First-principles data

Compound	Symmetry	System	Method	Remark	Result
Zr2TiGeO8	I-4, no. 82	Ga atom occupying a Ge lattice site, 1 in 4	DFT-LDA	doubtful: the moment doesn't fit the electron count, so bands are partly filled on this k-mesh	calculated largest energy gap near the Fermi level 3.083 eV; calculated energy of the lowest unoccupied state relative to the highest occupied state 0.000 eV
MnAl12	Im-3, no. 204	Co atom occupying a Mn lattice site, 1 in 4	vdW-DF2	-	density of states within about 0.4 eV of the Fermi energy 0.338 states/eV per atom
ordered Cd0.75Hg0.25Se	Pmc2_1, no. 26	(1 1 0) slab, 11.3 Å film	HLE17	-	electron affinity (EA) 5.36 eV
V7Sn	I4/mmm, no. 139	-	MACE-MPA-0 (machine-learned potential)	-	min. optical phonon freq. at Γ (imag. as negative) 134.5 cm-1
Nb5Te	Cmmm, no. 65	neutral Te vacancy, 24-atom cell	optB86b-vdW	-	density of states within about 0.4 eV of the Fermi energy 0.989 states/eV per atom
ordered CuTe0.5Se1.5	Cc, no. 9	-	r2SCAN+SOC	doubtful: it includes the strain energy of another functional's geometry	ΔHf -0.08 eV atom⁻¹
PbCdSnTe3	Imm2	(010) surface, 12.6 Å film	DFT (r2SCAN)	-	surface energy per unit area 0.16 J/m²
Mg3BN3	P4/mmm, no. 123	(1 1 0) slab, 8.7 Å film	DFT (r2SCAN)	-	IP 3.89 eV
VSb2Se4	C2/m	-	DFT-LDA	-	maximum local spin moment 2.978 μ_B
Ag2GeSTe2	Cmc2_1, no. 36	(1 0 0) slab, 6.5 Å film	r2SCAN+SOC	doubtful: it includes the strain energy of another functional's geometry	surface energy per unit area 0.14 J/m²
Zr3TaSe8	-	P atom occupying a Se lattice site (site 4 of 4) in a sheet, 4.17% P	HSE03	-	density of states within about 0.4 eV of the Fermi energy 0.253 states/eV per atom
LiBaBiI3Cl3	P1, no. 1	-	DFT-LDA	doubtful: it includes the strain energy of another functional's geometry	LiBaBiCl6–LiBaBiI6 mixing energy (P312 endmembers as reference) -21.18 meV per atom
Zn5S2SeTe2	I-4m2	-	DFT (PBEsol)	-	elastic constant C13 50.42 GPa; elastic constant C33 83.04 GPa; elastic constant C44 36.93 GPa; Poisson's ratio (Hill) 0.305; polycrystalline longitudinal sound velocity 4.380 km/s; aggregate shear-wave velocity VS 2.319 km/s
GaBPSb	P3m1, no. 156	Si atom occupying a P lattice site, 1 in 9	DFT (PBEsol)	doubtful	energy of substitution 1.06 eV
Zn2Sn2PBi3	C2, no. 5	-	vdW-DF3-opt1	doubtful: it includes the strain energy of another functional's geometry	ΔHf 0.05 eV atom⁻¹
Mo4Cr5	I4/mmm, no. 139	(1 1 0) slab, 12.6 Å film	hybrid DFT (HSE06)	-	workfunction 4.82 eV